Computed values

According to GFN1-xTB (tight binding), CoNiSi4 (cobalt nickel silicide) in #166 (-0.75% strain applied along the [11-20] axis) has a strain energy per atom of 0.217 meV/atom and a stress along the uniaxial loading direction (positive for tension) of -0.651 GPa.
At the MACE-MPA-0 (machine-learned potential) level, MgHgIn4S8 (magnesium mercury indium sulfide) in #216 (under biaxial strain of +4.5% in the (110) plane) shows a strain energy per atom of 29.59 meV/atom and a mean in-plane stress σ∥ (positive = tensile) of 4.339 GPa.
According to MACE-MPA-0 (machine-learned potential), the W-Nb compound WNb6 in #69 (+2.4% strain applied along the [100] axis) has a strain energy per atom of 6.690 meV/atom and a stress along the uniaxial loading direction (positive for tension) of 4.959 GPa.
According to PBEsol, t-hafnium oxide (under biaxial strain of -0.5% in the (001) plane) has a strain energy per atom of 1.185 meV/atom and a mean in-plane stress σ∥ (positive = tensile) of -3.128 GPa.
According to PBEsol, ceria (CeO2) in #225 (under biaxial strain of +2% in the (111) plane) has a strain energy per atom of 7.247 meV/atom and a mean in-plane stress σ∥ (positive = tensile) of 4.535 GPa.
According to MACE-MPA-0 (machine-learned potential), Li2Ag3 in I4/mmm (+2.4% biaxial strain in the (001) plane, other dimensions held) has a strain energy per atom of 4.636 meV/atom and a mean in-plane stress σ∥ (positive = tensile) of 1.737 GPa.
At the PBEsol level, Ba2MnMoO6 (barium manganese molybdenum oxide) in #225 (under biaxial strain of +4.5% in the (001) plane) (remark: doubtful) shows a strain energy per atom of 15.20 meV/atom.
At the SevenNet-0 (machine-learned potential) level, Ga2AsBi in P-4m2 (-2.25% biaxial strain in the (110) plane) shows a strain energy per atom of 4.580 meV/atom and a mean in-plane stress σ∥ (positive = tensile) of -1.199 GPa.
At the PET-OMAD-S (machine-learned potential) level, monoclinic rubidium molybdate (+0.75% strain applied along the [100] axis) shows a strain energy per atom of 0.123 meV/atom and a stress along the uniaxial loading direction (positive for tension) of 0.260 GPa.
At the PET-OMAD-S (machine-learned potential) level, ordered PdGe0.5Si0.5 in #4 (under biaxial strain of -1.5% in the (100) plane) (remark: doubtful: it relaxed to a cell whose proportions differ from the given one's by over 8%) shows a strain energy per atom of 2.417 meV/atom and a mean in-plane stress σ∥ (positive = tensile) of -1.675 GPa.
At the PET-OMat-S (machine-learned potential) level, the Cr-Ga compound CrGa4 in #12 (under biaxial strain of -1% in the (001) plane) (remark: doubtful: it relaxed to a cell whose proportions differ from the given one's by over 8%) shows a strain energy per atom of 1.519 meV/atom and a mean in-plane stress σ∥ (positive = tensile) of -1.628 GPa.
According to GFN1-xTB (tight binding), Ti5C2N3 in #139 (under biaxial strain of +1% in the (110) plane) has a strain energy per atom of 2.892 meV/atom and a mean in-plane stress σ∥ (positive = tensile) of 4.271 GPa.
At the MACE-MPA-0 (machine-learned potential) level, the Zr-Nb compound ZrNb5 in #10 (-0.75% strain applied along the [010] axis) shows a strain energy per atom of 0.167 meV/atom and a stress along the uniaxial loading direction (positive for tension) of -0.376 GPa.
At the r²SCAN level, In6Se7 (indium selenide) in #11 (+1% strain applied along the [100] axis) shows a strain energy per atom of 0.431 meV/atom and a stress along the uniaxial loading direction (positive for tension) of 0.533 GPa.
At the MACE-MPA-0 (machine-learned potential) level, ordered Mg0.4Zn0.6O in #44 (under biaxial strain of +2.4% in the (010) plane) shows a strain energy per atom of 9.390 meV/atom and a mean in-plane stress σ∥ (positive = tensile) of 4.978 GPa.
At the PBE+D3(BJ) level, Bi2O2Se (bismuth oxyselenide) in #139 (under uniaxial strain of -2.4% in the [001] direction, other dimensions fixed) shows a strain energy per atom of 4.749 meV/atom and a stress along the uniaxial loading direction (positive for tension) of -3.218 GPa.